{"compound": "K3B6O10Br", "space_group": "R3m", "system": "with r2SCAN cell and atomic positions", "method": "QSGW", "calculated min. direct gap [eV]": 9.61}
{"compound": "Na2O", "space_group": "Fm-3m", "method": "optB86b-vdW", "cell parameter a [Å]": 5.541, "experiment": "a = 5.55 Å (fluorite, X-ray diffraction)"}
{"compound": "LiF", "method": "DFT (LDA)", "single-crystal elastic constant C33 [GPa]": 159, "single-crystal elastic constant C44 [GPa]": 68.7, "single-crystal elastic constant C66 [GPa]": 68.7, "experiment": "C44 63.5 GPa (293 K)"}
{"compound": "skutterudite CeRu4P12", "method": "r2SCAN-L", "formation energy from the elements [eV per atom]": -0.7}